Na₇Al₃O₈ (P-1), mobile electrons; r2SCAN + spin-orbit coupling; Seebeck coefficient α for a doping density of 1e+18/cm³ at 300 K -387 μV/K; Seebeck coefficient α for a doping density of 1e+19/cm³ at 300 K -198 μV/K; Seebeck coefficient α for a doping density of 1e+20/cm³ at 300 K -61 μV/K
La₃ZnAlS₇ (P6₃), holes; HSE06 + spin-orbit coupling; Seebeck coefficient α for a doping density of 1e+18/cm³ at 300 K 542 μV/K; Seebeck coefficient α for a doping density of 1e+19/cm³ at 300 K 347 μV/K; Seebeck coefficient α for a doping density of 1e+20/cm³ at 300 K 169 μV/K; Seebeck coefficient α for a doping density of 1e+21/cm³ at 300 K 58 μV/K
BiScSe₃ (R3m), holes; HSE06 + spin-orbit coupling; Seebeck coefficient α for a doping density of 1e+18/cm³ at 300 K 379 μV/K; Seebeck coefficient α for a doping density of 1e+19/cm³ at 300 K 190 μV/K; Seebeck coefficient α for a doping density of 1e+20/cm³ at 300 K 72 μV/K
Sr₈P₅F (I-4), holes; HSE06 + spin-orbit coupling; Seebeck coefficient α for a doping density of 1e+18/cm³ at 300 K 530 μV/K; Seebeck coefficient α for a doping density of 1e+19/cm³ at 300 K 336 μV/K; Seebeck coefficient α for a doping density of 1e+20/cm³ at 300 K 161 μV/K; Seebeck coefficient α for a doping density of 1e+21/cm³ at 300 K 42 μV/K